{"compound": "third transition state in the aqueous cleavage of the Si-Si bond of Si(OH)3-Si(OH)3 (a cluster model of silicon) by HF", "system": "3 further explicit waters, etchant at 1 mol/L, associative path; at this point: 2 H transfers", "method": "ωB97M-V/SMD//B3LYP-D4", "intrinsic atomic orbital charge on the central Si [e]": 2.00, "intrinsic atomic orbital charge on the leaving Si [e]": 1.13}
{"compound": "third transition state in the aqueous cleavage of the Si-Si bond of SiH3-SiH3 (a cluster model of silicon) by water", "system": "4 further explicit waters, in pure water, associative path; at this point: 2 H transfers", "method": "ωB97M-V/SMD//B3LYP-D4", "intrinsic atomic orbital charge on the central Si [e]": 1.01, "intrinsic atomic orbital charge on the leaving Si [e]": -0.15}
{"compound": "second intermediate in the aqueous oxidation of the Si-Sn bond of SiH3-SnH3 (a cluster model of SiGeSn) by HO2⁻", "system": "3 further explicit waters, etchant at 1 mol/L, multistep oxidation; at this point: with the bond broken and a new group on the center", "method": "ωB97M-V/SMD//B3LYP-D4", "intrinsic atomic orbital charge on the central Si [e]": 1.01, "intrinsic atomic orbital charge on the leaving Sn [e]": -0.21, "Si-O Wiberg bond order (new bond)": 0.68}